First-principles data

unimolecular decomposition of V(O)H(g) to VH(g) and O(g)
functional: B2GP-PLYP-D3(BJ)//ωB97X-D3(BJ)
remark: not checked against measurements
bond dissociation energy at 0 K: 6.54 eV

wurtzite AlN alloyed with B at 4.17% of the cation sites, (0001) film, +3% biaxial strain, one Al46B2N48 SQS, lowest-barrier unconstrained switching path found, 48 f.u.
functional: r²SCAN+rVV10
remark: not checked against measurements
switching barrier: 75.1 meV per formula unit

Ge(110) surface with its remaining dangling bonds terminated by H, reaction SiH3* + H* → SiH2* + H2(g) (elimination from an adsorbed fragment; the group's H leaves with the other site's H) at two bonded surface atoms (Ge-SiH3 and Ge-H), 1.36 nm² surface cell
functional: HSE06-D3(BJ)//r²SCAN+rVV10
remark: not checked against measurements
activation barrier: 2.23 eV

ferroelectric LiNbO3 [R3c, #161], interstitial Ta
functional: DD-RSH-CAM
remark: a lower state may be missing; spin-orbit coupling matters here, and is left out; less sure for a partly filled d or f shell; the guest may have taken a host atom's site; this method missed its lab check
transition level above valence band (+4/+3): 5.14 eV
transition level below conduction band (+4/+3): 1.15 eV

amorphous HfO2 between TiN(001) electrodes, O atom (bonded to 1 Ti at 2.23 Å and 4 Hf at 2.27 to 2.52 Å; 2.2 Å into the amorphous HfO2 from the electrode's outer plane) in a stack
functional: r2SCAN
remark: one small model of the interface; the stack has a lower, rebuilt form
Bader charge of O (ground state): -1.43 e
gain of electrons on the atom with a core hole (in the bands within about 1 eV of the Fermi level): 0.00

F_O in a-InGaZnO4, O position, pre-defect bond distances (Å): 1.85 (Ga), 2.05 (Zn), 2.16 (In), 2.55 (In), EC − EF = 0, ref. ½F2 and ½O2
functional: r2SCAN
remark: a learned potential made the glass; not checked against measurements; one site in one model
formation energy (charge +1): -1.05 eV

hexagonal La2O3 [P-3m1, #164], Va_La-mediated Zr_La diffusion, path: the lowest for long-range travel within one plane, charge -2
functional: HSE06
remark: a rival form or path lies close; not checked against measurements
migration volume (positive if pressure raises the barrier): 8.8 Å³
slope of the migration barrier with tensile biaxial strain in the (001) plane: -41 meV/%
slope of the migration barrier with tensile strain under uniaxial stress along [100] (minimum over orientations): -40 meV/%
slope of the migration barrier with tensile strain under uniaxial stress along [100] (maximum over orientations): 10 meV/%

clean W(110) surface, reaction BuCN → C5H8N* + H* (by C-H scission; BuCN = pentanenitrile), 1.13 nm² supercell
functional: optB88-vdW//r²SCAN+rVV10
remark: not checked against measurements
reaction energy (from the separated reactants to the adsorbed products): -3.62 eV

Fe–Zr pair (neutral atoms, isolated), lowest-lying state found, unrestricted orbitals
functional: scalar-relativistic MP2
remark: less sure, as one determinant describes the pair poorly; unlike r2SCAN's
net number of unpaired spins (1.8 Å apart): 2

Al3Hf [I4/mmm, #139], Al on the Hf site, Strukturbericht D0_22
functional: LAK + defect scattering theory
remark: not checked against measurements
residual resistivity in the dilute limit (averaged over directions): 25.8 μΩ cm per at.%

the gas-phase reaction Pt(C5Me5)Me3 → Pt(C5Me5)Me2 + Me
functional: a collision-limit estimate on ωB97M(2)//PBE0-D3(BJ)
remark: not checked against measurements
log10 of an upper bound on the high-pressure rate constant in s⁻¹ (200 °C): -6.4
log10 of an upper bound on the high-pressure rate constant in s⁻¹ (300 °C): -2.0
log10 of an upper bound on the high-pressure rate constant in s⁻¹ (400 °C): 1.1

a-Al2O3 with a surface OH coverage of 7.2 per nm², reaction Mo(CO)6 → Mo(CO)5* + CO at a full inhibitor layer of (dimethylamino)trimethylsilane (bound by SiMe3(NMe2) + H* → SiC3H9* + C2H7N; 2.7 per nm²), 1.11 nm² supercell
functional: HSE06-D3(BJ)//r²SCAN+rVV10
remark: not checked against measurements; one patch of a glass that a learned potential made; the separated products may be too high; the slab has a lower form
reaction energy (from the separated reactants to the separated products): 1.48 eV